Simulation summary

BaAg2 (P6/mmm), (11-20) slab, t_film = 9.6 Å by mBEEF (remark: doubtful) → density of states N(E) averaged over approximately EF ± 0.2 eV 0.448 states/eV per atom
MoNi2Si2 (P4/mbm), (1 0 0) slab, t_film = 10.1 Å by hybrid DFT (HSE06) → density of states N(E) averaged over approximately EF ± 0.2 eV 0.385 states/eV per atom